crystal; system; method; remark; Hf 4f7/2 core-level binding energy (CLBE, from the surface's pre-adsorption vacuum level, aligned to one measured peak) [eV]
hydroxylated monoclinic HfO2(-111) surface (2.3 terminal OH/nm², 2.3 bridging OH/nm²); "surface Hf atom (bonded to 6 O, and to N of the adsorbate; 1.5 Å below the adsorbate-free surface's top heavy atom; one of 2 alike) beside the adsorbed product of the step O-H* + W(NtBu)2(NMe2)2 → O-W(NtBu)2(NMe2)* + HNMe2, θ = 0.76 nm⁻²"; r2SCAN ΔSCF on r2SCAN+rVV10 geometries; "its lab check passed, but had no case like this; its calibration, in a metal, may not carry over; the product may have lower forms; less sure for a transition metal in a compound"; 21.33